Calculations on a regular O atom (as a self-trapping site) near the interface of amorphous HfO2 on amorphous SiO2 (4.6 Å into the amorphous HfO2 from interface 2, at a site bonded to 2 Hf) with HSE06 (remark: one site in one model; shallow levels aren't counted; the defect moves or rebonds away from this site; a charge that is stable in HSE06 wasn't tried in r2SCAN) yield a stable charge with the Fermi level at the VBM of amorphous HfO2 of 3 e and a stable charge with the Fermi level at the CBM of amorphous HfO2 of 0.00 e.